r²SCAN predicts that a Ga atom (bonded to 4 O; 3.22 Å from the defect) at interstitial H (charge -1; as a hydroxyl; nearest metals Zn at 2.5 Å, Zn at 2.6 Å, Ga at 2.7 Å, Zn at 2.8 Å and Ga at 3.2 Å) in amorphous phase of InGaZnO4 (3 K/ps quench) (remark: such values missed their lab check; a learned potential made the glass; metals trap two of the electrons, and in HSE06 such forms are almost never as stable as charge +1; includes a lasting rearrangement of the glass; the sign means little, as η is near 1) has a C_Q (e²qQ/h) of ⁷¹Ga of 8.3 MHz and a η (EFG) of 0.92.